Calculations on gas-phase negative ion formation via e⁻ + CHClBrI → CHClI⁻ + Br with PBE0-D3(BJ)//ωB97X-D3(BJ) (remark: not checked against measurements) yield a thermodynamic energy threshold E_thr at 0 K of 0.93 eV.